r2SCAN gives an O atom (bonded to 3 In; 2.56 Å from the defect) at interstitial H (charge +1; as a hydroxyl; nearest metals In at 2.6 Å, Zn at 2.6 Å, In at 2.7 Å, In at 2.8 Å and Ga at 3.2 Å) in amorphous 4:1:1 indium-gallium-zinc oxide (remark: not checked against measurements; a learned potential made the glass; without the cell's charged background, about 0.2 eV higher per unit of positive charge; with the core hole its sign may differ) an initial-state chemical shift of the O 1s binding energy from its mean in the defect-free film of -0.83 eV and an initial-state contribution to the O 1s binding energy shift, referenced to the same atom with no defect present of 0.07 eV.
r2SCAN predicts that an O atom (bonded to 2 In and 1 Ga; 2.55 Å from the defect) at an O vacancy holding one H (charge +1; as H on metal; the missing O was bonded to 2 In and 1 Ga; nearest metals Ga at 1.7 Å, In at 2.1 Å, Zn at 3.3 Å, In at 3.4 Å and In at 3.6 Å) in low-density non-crystalline InGaZnO4 (mass density 4.75 g/cm³) (remark: not checked against measurements; a learned potential made the glass; includes a lasting rearrangement of the glass; without the cell's charged background, about 0.2 eV higher per unit of positive charge; with the core hole its sign may differ) has an initial-state chemical shift of the O 1s binding energy from its mean in the defect-free film of 0.66 eV and an initial-state contribution to the O 1s binding energy shift, referenced to the same atom with no defect present of 0.47 eV.
r2SCAN predicts that an O atom (bonded to 2 In and 1 Ga; 3.83 Å from the defect) at interstitial H (charge -1; as H on metal; nearest metals Ga at 1.8 Å, In at 1.9 Å, In at 2.7 Å, Ga at 2.9 Å and Ga at 3.4 Å) in amorphous In-Ga oxide (In:Ga = 1:2) (remark: not checked against measurements; a learned potential made the glass; usually not the lowest form at this charge; without the cell's charged background, about 0.2 eV higher per unit of positive charge; with the core hole its sign may differ) has an initial-state chemical shift of the O 1s binding energy from its mean in the defect-free film of 0.09 eV and an initial-state contribution to the O 1s binding energy shift, referenced to the same atom with no defect present of -0.03 eV.
r2SCAN gives an O atom (bonded to 2 Ga and 2 Zn; 2.73 Å from the defect) at an O vacancy (charge +2; the missing O was bonded to 2 Ga and 1 Zn; nearest metals Zn at 2.0 Å, Ga at 2.2 Å, Ga at 2.3 Å, Ga at 2.5 Å and Ga at 3.3 Å) in amorphous In-Ga-Zn oxide (In:Ga:Zn = 2:1:1) (remark: not checked against measurements; a learned potential made the glass; without the cell's charged background, about 0.2 eV higher per unit of positive charge; with the core hole its sign may differ) an initial-state chemical shift of the O 1s binding energy from its mean in the defect-free film of 0.71 eV and an initial-state contribution to the O 1s binding energy shift, referenced to the same atom with no defect present of 0.30 eV.
r2SCAN predicts that an O atom (bonded to 3 In and 1 Zn; 3.98 Å from the defect) at an O vacancy holding two H (charge 0; as two H on metals; the missing O was bonded to 1 In, 1 Ga and 2 Zn; nearest metals Zn at 1.7 Å, Ga at 1.9 Å, Zn at 2.3 Å, In at 2.4 Å and Zn at 3.5 Å) in amorphous 1:3:2 indium-gallium-zinc oxide (remark: not checked against measurements; a learned potential made the glass; with the core hole its sign may differ) has an initial-state chemical shift of the O 1s binding energy from its mean in the defect-free film of 0.14 eV and an initial-state contribution to the O 1s binding energy shift, referenced to the same atom with no defect present of 0.04 eV.
r2SCAN gives an O atom (bonded to 3 Ga; 2.65 Å from the defect) at an O vacancy holding two H (charge +2; as one H on metal and a hydroxyl; the missing O was bonded to 3 Ga; nearest metals Ga at 1.8 Å, Ga at 1.8 Å, Ga at 2.6 Å, Ga at 3.1 Å and Ga at 3.5 Å) in amorphous Ga2O3 (remark: not checked against measurements; a learned potential made the glass; without the cell's charged background, about 0.2 eV higher per unit of positive charge; with the core hole its sign may differ) an initial-state chemical shift of the O 1s binding energy from its mean in the defect-free film of 0.54 eV and an initial-state contribution to the O 1s binding energy shift, referenced to the same atom with no defect present of 0.42 eV.
r2SCAN predicts that an O atom (neighbours Ga at 1.83 Å (which has 4 O), In at 2.03 Å (5 O), In at 2.26 Å (5 O); 2.41 Å from the defect) at interstitial H (charge -1; as H on metal; nearest metals Ga at 1.8 Å, In at 1.9 Å, Ga at 2.8 Å, In at 3.1 Å and In at 3.3 Å) in amorphous In-Ga-Zn oxide (In:Ga:Zn = 2:2:1) (remark: not checked against measurements; a learned potential made the glass; usually not the lowest form at this charge; without the cell's charged background, about 0.2 eV higher per unit of positive charge; with the core hole its sign may differ) has an initial-state chemical shift of the O 1s binding energy from its mean in the defect-free film of -0.87 eV and an initial-state contribution to the O 1s binding energy shift, referenced to the same atom with no defect present of -0.67 eV.
r2SCAN gives an O atom (bonded to 3 In and 1 Zn; 3.06 Å from the defect) at an O vacancy holding one H (charge -1; as H on metal; the missing O was bonded to 3 In and 1 Ga; nearest metals Ga at 1.7 Å, In at 2.4 Å, In at 2.6 Å, In at 2.9 Å and In at 3.4 Å) in amorphous 3:1:1 indium-gallium-zinc oxide (remark: not checked against measurements; a learned potential made the glass; it may ionize in a larger cell; metals trap two of the electrons, and in HSE06 such forms are almost never as stable as charge +1; includes a lasting rearrangement of the glass; without the cell's charged background, about 0.2 eV higher per unit of positive charge; with the core hole its sign may differ) an initial-state chemical shift of the O 1s binding energy from its mean in the defect-free film of -0.32 eV and an initial-state contribution to the O 1s binding energy shift, referenced to the same atom with no defect present of 0.00 eV.
r2SCAN predicts that an O atom (bonded to 3 In and 1 Zn; 2.55 Å from the defect) at interstitial H (charge -1; as H on metal; nearest metals Zn at 1.7 Å, In at 1.8 Å, Zn at 2.5 Å, In at 2.8 Å and Zn at 3.3 Å) in a-In-Zn-O (cation ratio In:Zn = 1:1) (remark: not checked against measurements; a learned potential made the glass; usually not the lowest form at this charge; without the cell's charged background, about 0.2 eV higher per unit of positive charge; with the core hole its sign may differ) has an initial-state chemical shift of the O 1s binding energy from its mean in the defect-free film of -0.65 eV and an initial-state contribution to the O 1s binding energy shift, referenced to the same atom with no defect present of -0.14 eV.
r2SCAN gives an O atom (bonded to 4 Zn; 3.05 Å from the defect) at an O vacancy holding one H (charge +1; as H on metal; the missing O was bonded to 1 Ga and 2 Zn; nearest metals Zn at 1.9 Å, Ga at 1.9 Å, Zn at 2.3 Å, Zn at 3.5 Å and In at 3.6 Å) in amorphous 1:1:4 indium-gallium-zinc oxide (remark: not checked against measurements; a learned potential made the glass; without the cell's charged background, about 0.2 eV higher per unit of positive charge; with the core hole its sign may differ) an initial-state chemical shift of the O 1s binding energy from its mean in the defect-free film of 0.25 eV and an initial-state contribution to the O 1s binding energy shift, referenced to the same atom with no defect present of 0.24 eV.
r2SCAN gives an O atom (bonded to 3 Ga and 1 Zn; 3.79 Å from the defect) at interstitial H (charge +1; as a hydroxyl; nearest metals Ga at 2.4 Å, Ga at 2.6 Å, Ga at 2.6 Å, Ga at 2.8 Å and Ga at 3.4 Å) in a-Ga-Zn-O (cation ratio Ga:Zn = 5:1) (remark: not checked against measurements; a learned potential made the glass; includes a lasting rearrangement of the glass; without the cell's charged background, about 0.2 eV higher per unit of positive charge; with the core hole its sign may differ) an initial-state chemical shift of the O 1s binding energy from its mean in the defect-free film of 0.65 eV and an initial-state contribution to the O 1s binding energy shift, referenced to the same atom with no defect present of 0.18 eV.
r2SCAN gives an O atom (neighbours Ga at 1.82 Å (which has 3 O), Ga at 1.84 Å (4 O); 2.78 Å from the defect) at an O vacancy (charge 0; the missing O was bonded to 1 In and 2 Ga; nearest metals Ga at 1.6 Å, Ga at 1.7 Å, In at 2.0 Å, Ga at 3.0 Å and Ga at 3.3 Å) in amorphous 1:4:1 indium-gallium-zinc oxide (remark: not checked against measurements; a learned potential made the glass; with the core hole its sign may differ) an initial-state chemical shift of the O 1s binding energy from its mean in the defect-free film of -0.24 eV and an initial-state contribution to the O 1s binding energy shift, referenced to the same atom with no defect present of -0.21 eV.
r2SCAN predicts that an O atom (neighbours Zn at 1.90 Å (which has 4 O), In at 2.15 Å (5 O), In at 2.17 Å (6 O), In at 2.35 Å (6 O)) in amorphous In-Ga-Zn oxide (In:Ga:Zn = 3:1:2) (defect-free, quenched sample 3) (remark: not checked against measurements; a learned potential made the glass) has an initial-state chemical shift of the O 1s binding energy from its mean in the defect-free film of 0.65 eV.
r2SCAN predicts that an O atom (bonded to 3 In; 3.36 Å from the defect) at an O vacancy (charge 0; the missing O was bonded to 4 In; nearest metals In at 1.8 Å, In at 2.0 Å, In at 2.6 Å, In at 3.0 Å and In at 3.7 Å) in amorphous In2O3 (remark: not checked against measurements; a learned potential made the glass; it may ionize in a larger cell; with the core hole its sign may differ) has an initial-state chemical shift of the O 1s binding energy from its mean in the defect-free film of -0.37 eV and an initial-state contribution to the O 1s binding energy shift, referenced to the same atom with no defect present of 0.12 eV.
r2SCAN predicts that an O atom (bonded to 2 In and 1 Ga; 3.15 Å from the defect) at an O vacancy (charge 0; the missing O was bonded to 1 In and 2 Ga; nearest metals In at 1.4 Å, Ga at 2.0 Å, Ga at 2.5 Å, Zn at 3.5 Å and Ga at 3.5 Å) in amorphous 2:3:1 indium-gallium-zinc oxide (remark: not checked against measurements; a learned potential made the glass; with the core hole its sign may differ) has an initial-state chemical shift of the O 1s binding energy from its mean in the defect-free film of -0.11 eV and an initial-state contribution to the O 1s binding energy shift, referenced to the same atom with no defect present of -0.11 eV.
r2SCAN predicts that an O atom (neighbours In at 2.01 Å (which has 5 O), In at 2.12 Å (6 O), In at 2.20 Å (5 O); 2.64 Å from the defect) at an O vacancy holding one H (charge -1; as H on metal; the missing O was bonded to 2 In and 1 Ga; nearest metals In at 1.9 Å, In at 2.1 Å, Ga at 2.9 Å, In at 3.1 Å and Ga at 3.2 Å) in amorphous 4:2:3 indium-gallium-zinc oxide (remark: not checked against measurements; a learned potential made the glass; it may ionize in a larger cell; metals trap two of the electrons, and in HSE06 such forms are almost never as stable as charge +1; includes a lasting rearrangement of the glass; without the cell's charged background, about 0.2 eV higher per unit of positive charge; with the core hole its sign may differ) has an initial-state chemical shift of the O 1s binding energy from its mean in the defect-free film of -0.54 eV and an initial-state contribution to the O 1s binding energy shift, referenced to the same atom with no defect present of -0.80 eV.
r2SCAN predicts that an O atom (of a hydroxyl; neighbours Zn at 2.03 Å (which has 4 O), In at 2.29 Å (5 O); H at 0.988 Å; 0.99 Å from the defect) at interstitial H (charge -1; as a hydroxyl; nearest metals In at 2.6 Å, Zn at 2.6 Å, In at 2.7 Å, Zn at 2.7 Å and In at 2.8 Å) in amorphous In-Ga-Zn oxide (In:Ga:Zn = 5:1:6) (remark: not checked against measurements; a learned potential made the glass; the structure isn't a minimum in HSE06; it may ionize in a larger cell; metals trap two of the electrons, and in HSE06 such forms are almost never as stable as charge +1; without the cell's charged background, about 0.2 eV higher per unit of positive charge; with the core hole its sign may differ) has an initial-state chemical shift of the O 1s binding energy from its mean in the defect-free film of 0.09 eV and an initial-state contribution to the O 1s binding energy shift, referenced to the same atom with no defect present of 0.03 eV.
r2SCAN gives an O atom (neighbours Ga at 1.82 Å (which has 4 O), Zn at 1.89 Å (3 O), In at 2.11 Å (6 O)) in amorphous 1:1:2 indium-gallium-zinc oxide (defect-free quenched configuration #4) (remark: not checked against measurements; a learned potential made the glass) an initial-state chemical shift of the O 1s binding energy from its mean in the defect-free film of -0.22 eV.